Calculated properties

double perovskite Ba2YSbO6 (Fm-3m); a calculation of effective masses (r2SCAN on HSE06's structure, without spin-orbit coupling); distance from the holes' edge to the other spin's: 0.00 eV
hexagonal gallium(II) sulfide; r2SCAN+D4; distance from the holes' edge to the other spin's: 0.00 eV
NaPb2LaSe4 (I4/mmm); a calculation of effective masses (r2SCAN on HSE06's structure, without spin-orbit coupling); distance from the holes' edge to the other spin's: 0.00 eV; mean mass of the heavier carrier in r2SCAN: 0.21 mₑ
CaSnI4 (Pmm2); a calculation of effective masses (r2SCAN on HSE06+D3's structure, without spin-orbit coupling); distance from the holes' edge to the other spin's: 0.00 eV
HgSc2O4 (Fd-3m); a calculation of effective masses (r2SCAN on HSE06's structure, without spin-orbit coupling); distance from the holes' edge to the other spin's: 0.00 eV
BaSrBiTaO6 (Pc); a calculation of effective masses (r2SCAN on HSE06's structure, without spin-orbit coupling); distance from the holes' edge to the other spin's: 0.00 eV
La2GeI2 (P-3m1); a calculation of effective masses (r2SCAN on HSE06+D3's structure, without spin-orbit coupling); distance from the holes' edge to the other spin's: 0.00 eV
Sr2BiTaO6 (P21/c); a calculation of effective masses (r2SCAN on HSE06's structure, without spin-orbit coupling); distance from the holes' edge to the other spin's: 0.00 eV
InGaS3 (Ama2); a calculation of effective masses (r2SCAN on HSE06+D3's structure, without spin-orbit coupling); distance from the holes' edge to the other spin's: 0.00 eV
Pb2MgTeO6 (R-3); a calculation of effective masses (r2SCAN on HSE06's structure, without spin-orbit coupling); distance from the holes' edge to the other spin's: 0.00 eV